DFT results

SnAgFrCl4F2 in C2, No. 5 / HISS (remark: doubtful: the cell and its end members may not have kept one structure) / mixing energy relative to FrAgSnF6 and FrAgSnCl6 in the P312 structure: -15.31 meV per atom